HSEsol run on Hf2ZrTiN4Br4 [Fmm2], sheet, 1 layer (remark: doubtful) finished: valence band maximum below the vacuum level = 7.16 eV
RPBE run on Zr3CN2 [I4/mmm], V_{N}^{0} defect, 30-atom cell, from the pure elements (remark: doubtful: it includes the strain energy of another functional's geometry) finished: energy of formation = 3.23 eV
DFT (PBEsol) run on Ti2NbTa2C5 [R3m], N_{C} defect (next to 3 Nb and 3 Ta), 20% N (remark: doubtful: the average over energy may be far from the value at the Fermi level itself, and can even change the other way) finished: mean density of states in a window of roughly ±0.4 eV centred on E_F = 0.316 states/eV per atom
DFT (PBEsol) run on NaBiS2 [R-3m], (11-20) surface, 16.1 Å film finished: surface formation energy = 0.52 J/m2
DFT (PBE) run on ZrTaIr2Si2 (100) surface [Pmn21], 5.8 Å film finished: mean NN distance = 2.486 angstrom, extent of the slab's atomic coordinates along the surface normal = 4.208 angstrom, minimum nearest-neighbour distance = 2.294 angstrom
DFT (PBEsol) run on WSiC2 [P63mc], (11-20) surface, 7.8 Å film finished: work function Φ = 4.75 eV
GFN1-xTB (tight binding) run on Al12P9SbAs2 [Cm] finished: atomic volume = 21.7 Å³ per atom
DFT (PBE) run on TiSiC2 (11-20) surface [P63mc], 6.4 Å film finished: valence band maximum below the vacuum level = 4.49 eV
DFT (PBE) run on B2 BeCo (110) surface, 9.2 Å film finished: mean density of states in a window of roughly ±0.2 eV centred on E_F = 1.059 states/eV per atom, near-E_F spin polarization = -50.97 %, maximum site-projected spin moment = 0.891 μ_B
DFT (PBEsol) run on GaAl2PAs2 [Cm] finished: computed energy band gap = 1.31 eV
DFT-LDA run on Bi2Se [P-3m1], V_{Se}^{0} defect (6-fold site), 36-atom cell (remark: doubtful) finished: mean density of states in a window of roughly ±0.4 eV centred on E_F = 0.433 states/eV per atom
DFT-LDA run on Si4GeC3 [P-43m], P_{Ge} defect, 1 in 4 (remark: doubtful: it includes the strain energy of another functional's geometry) finished: substitution energy = -2.59 eV